Calculated properties

Crystal, System, Functional, Remark, Result
TaF₅* → TaF₄* + F* on Si-terminated TaSi₂(101̄2) with 15.7 F nm⁻² preadsorbed, 1.53 nm² cell, r²SCAN+rVV10//rev-vdW-DF2, the same calculation in rev-vdW-DF2 missed its lab check on clean surfaces' barriers; the surface itself rearranges; the layer rearranges into a lower form than its reference; an adsorbed state may be short-lived; it may split as it lands; the layer has a lower arrangement that the search missed; counts from the reactant's rearranged layer; the search may have missed a lower arrangement of the layer; may include a further rebuilding of the surface, activation barrier from the adsorbed reactant 0.64 eV
CH₃CH₂OH(ads) → CH₃CHOH(ads) + H(ads) on Ir(111) at a CH₂CHCH₂ precoverage of 2.9 nm⁻², 1.03 nm² cell, RPBE//rev-vdW-DF2, "the reactant is unbound in this method, so this means little", activation barrier from the adsorbed reactant 1.43 eV
*AlF₃ → *AlF₂ + *F on Ni₂Al₃(101̄1) (Al-terminated), -, RPBE//rev-vdW-DF2, -, activation barrier from the adsorbed reactant 0.73 eV; energy of the transition state relative to the gas-phase reactant -1.32 eV
the reaction HCOOH* → HCOO* + H* on Ru(0001) precovered with 1.3 dmbd per nm², "1.59 nm² cell, dmbd: 2,3-dimethylbutadiene", rev-vdW-DF2, this method missed its lab check on clean surfaces' barriers, activation barrier from the adsorbed reactant 0.22 eV; reverse activation barrier from the separately adsorbed products 1.37 eV
"AlH(CH₃)₂_ad → AlH(CH₃)_ad + CH₃_ad on Ta-precovered Al₃Ta(110) (Al-term., 17.9 Ta_ad/nm²)", 1.4 nm² cell, rev-vdW-DF2, "this method missed its lab check on clean surfaces' barriers; it may split as it lands; the barrier may be too high, as the path starts above the reactants' lowest state; further bonds break past the saddle", activation barrier from the adsorbed reactant 0.32 eV
the reaction CH3N(CH3)CH2C(CH3)O* → CH3N(CH3)CH2C(CH2)O* + H* on Ni/Si-terminated NiSi(010) (axes b < a < c), -, RPBE//rev-vdW-DF2, -, activation barrier from the adsorbed reactant 1.40 eV; energy of the transition state relative to the gas-phase reactant 0.22 eV
"splitting of surface-bound SiH₂CH₃ into surface-bound SiHCH₃ and one hydrogen adatom on the silicon/titanium-terminated (131) face of C54 TiSi₂ (a-axis shortest, c-axis longest)", -, rev-vdW-DF2, this method missed its lab check, activation barrier from the adsorbed reactant 0.34 eV
the reaction CH3N(CH2)CH3* → CH3N(CH2)CH2* + H* on Al-terminated NiAl(100), -, optB88-vdW//rev-vdW-DF2, the same calculation in rev-vdW-DF2 missed its lab check, activation barrier from the adsorbed reactant 1.14 eV
Rh(hfac)(CO)₂* → Rh(hfac)(CO)* + CO* on Rh(211) at 11.2 B per nm² precoverage, "1.78 nm² cell, hfac: hexafluoroacetylacetonate", r²SCAN+rVV10//rev-vdW-DF2, the same calculation in rev-vdW-DF2 missed its lab check on clean surfaces' barriers; the slab's lower magnetic state isn't used, activation barrier from the adsorbed reactant 0.16 eV; energy of the transition state relative to the gas-phase reactant -3.80 eV
reaction Zr(N(CH3)2)(Cp)* → Zr(N(CH3)2)* + (Cp)* on Al-terminated D023-ZrAl3(110), -, RPBE//rev-vdW-DF2, -, activation barrier from the adsorbed reactant 1.80 eV
reaction Ru(C6H6)(chd)* → Ru(cyclo[CH2CHCHCHCHCH])(C6H6)* + H* on Al-terminated RuAl(100) precovered with 6.2 CH3 per nm², "1.61 nm² cell, chd: 1,3-cyclohexadiene", optB88-vdW//rev-vdW-DF2, the same calculation in rev-vdW-DF2 missed its lab check on clean surfaces' barriers, "activation barrier from the adsorbed reactant 0.84 eV; energy of the transition state less that on the clean surface, both relative to the gas -0.20 eV"
elementary step CH₃NC(CH₂)NCH₂* → CH₃NC(CH₂)N* + CH₂* over Al/Cu-terminated CuAl₂(101) (θ phase), -, RPBE//rev-vdW-DF2, -, activation barrier from the adsorbed reactant 1.24 eV
the reaction SiHCl3* → SiHCl2* + Cl* on Si-terminated CoSi2(111) precovered with 1.3 iPr-amd per nm², "1.49 nm² cell, iPr-amd: N,N'-diisopropylacetamidinate", RPBE//rev-vdW-DF2, "the reactant is unbound in this method, so this means little", activation barrier from the adsorbed reactant 2.12 eV
the reaction cyclo[C(CH2)CHCHCHCH]* → cyclo[C(CH)CHCHCHCH]* + H* on Si-terminated HfSi(210) (axes b < c < a), -, optB88-vdW//rev-vdW-DF2, the same calculation in rev-vdW-DF2 missed its lab check, activation barrier from the adsorbed reactant 1.20 eV; energy of the transition state relative to the gas-phase reactant -1.25 eV
the reaction NO* → N* + O* on Si/Ti-terminated Ti5Si3(0001), -, r²SCAN+rVV10//rev-vdW-DF2, "the same calculation in rev-vdW-DF2 missed its lab check; run without spin, with rev-vdW-DF2's change with spin added; the program warned about an electronic state", activation barrier from the adsorbed reactant 0.23 eV
"MoO₂Br₂(ads) → MoO₂Br(ads) + Br(ads) on tetragonal MoSi₂(112) (Si termination, Si precoverage 16.9 nm⁻²)", 1.24 nm² cell, optB88-vdW//rev-vdW-DF2, "the same calculation in rev-vdW-DF2 missed its lab check on clean surfaces' barriers; the surface itself rearranges; the layer rearranges into a lower form than its reference; the layer has a lower arrangement that the search missed; counts from the reactant's rearranged layer; the top may be too high, as its layer is in a higher form than the reactant's", activation barrier from the adsorbed reactant 0.06 eV
surface reaction cyclo[CCCHCHCHCH](a) → CCHCHCHCHC(a) on the Pt(111) facet, -, rev-vdW-DF2, this method missed its lab check, activation barrier from the adsorbed reactant 1.32 eV
"Co(CO)₃(NO)* → Co(CO)₃* + NO* on the (110) face of CoAl, Al/Co-terminated, with 3.3 C₂H₅ nm⁻² preadsorbed", 0.91 nm² cell, RPBE//rev-vdW-DF2, "the barrier may be too high, as the path starts above the reactants' lowest state; the program warned about an electronic state", activation barrier from the adsorbed reactant 0.65 eV; energy of the transition state relative to the gas-phase reactant -0.39 eV
the reaction PCH3* → CH3* + P* on Cu(111), -, r²SCAN+rVV10//rev-vdW-DF2, the same calculation in rev-vdW-DF2 missed its lab check, activation barrier from the adsorbed reactant 1.37 eV
reaction HfCp(NH)* → Hf(NH)* + (Cp)* on Hf/N-terminated HfN(100), -, RPBE//rev-vdW-DF2, -, activation barrier from the adsorbed reactant 1.85 eV
reaction hfac* → CF3C(O)CC(CF3)O* + H* on Al/Cu-terminated η2-CuAl(001) (axes b < c < a), hfac: hexafluoroacetylacetonate, r²SCAN+rVV10//rev-vdW-DF2, the same calculation in rev-vdW-DF2 missed its lab check; a much lower path may exist, activation barrier from the adsorbed reactant 1.81 eV
"H abstraction, Mo((CH₃)₃CN)2(N(CH₃)₂)2(ads) → Mo(CH₃C(CH₂)(CH₃)N)((CH₃)₃CN)(N(CH₃)₂)2(ads) + H(ads), on Mo(110) with 24.0 B atoms/nm² preadsorbed", 1.75 nm² cell, optB88-vdW//rev-vdW-DF2, "the same calculation in rev-vdW-DF2 missed its lab check on clean surfaces' barriers; the barrier may be far too high, as the path may not begin at the reactant's lowest pose; the search may have missed a lower arrangement of the layer", "activation barrier from the adsorbed reactant 2.08 eV; energy of the transition state relative to the gas-phase reactant -2.22 eV; energy of the transition state less that on the clean surface, both relative to the gas 1.60 eV"
elementary step Si₃H₈* → SiH₃SiH₂* + SiH₃* over the Si termination of Mo₃Si(110) covered by an additional 8.9 Si atoms per nm², 1.35 nm² cell, r²SCAN+rVV10//rev-vdW-DF2, the same calculation in rev-vdW-DF2 missed its lab check on clean surfaces' barriers, activation barrier from the adsorbed reactant 0.71 eV; reverse activation barrier from the separately adsorbed products 2.19 eV; energy of the transition state relative to the gas-phase reactant 0.17 eV
the reaction MoOCl3* → MoCl3* + O* on Si-terminated Mo5Si3(110), -, r²SCAN+rVV10//rev-vdW-DF2, "the same calculation in rev-vdW-DF2 missed its lab check; a bond is so stretched that an adsorbate may be little more than its pieces; the barrier may be far too high, as the path may not begin at the reactant's lowest pose", activation barrier from the adsorbed reactant 0.67 eV